SeZn
functional: a model fitted to full electron-phonon transport (PBEsol, on bands fitted to HSE06's, with spin-orbit coupling)
optimal orientation-averaged p-type S²σ from a model fitted to full e-ph matrix elements: 9.8 μW/(cm K²)

YHSe (P-6m2), carriers: holes
functional: a model fitted to full electron-phonon transport (PBEsol, on bands fitted to HSE06's)
optimal orientation-averaged p-type S²σ from a model fitted to full e-ph matrix elements: 8.8 μW/(cm K²)